## Cd$_6$Sn$_2$S$_4$Te$_3$Se (Fmm2, #42)
PET-OMat-S (machine-learned potential) results
cell volume per atom: 25 Å³/atom

## AuGa2Se4 (P-42m), Ge substituting for Ga, 1 in 8
GGA-PBEsol results
energy of substitution: 0.6 eV